* gaseous YH(OiPr)2, name: hydridodiisopropoxoyttrium: ωB97M-V//ωB97X-D3(BJ) Y 5s character of the added electron's orbital in the geometry-optimised anion 37 %, Y 4d character of the added electron's orbital in the geometry-optimised anion 20 %, H 1s character of the added electron's orbital in the geometry-optimised anion 4 %, share of the attached electron's orbital in the relaxed anion not accounted for by the isolated atoms' occupied shells 36 %, root-mean-square radius of the excess electron's orbital at the optimized anion geometry 2.7 Å